Simulation summary

Q: What does r²SCAN give for SrCo2AlO6 (space group C2/m)?
A: The E$_f$ is -2.2 eV per atom.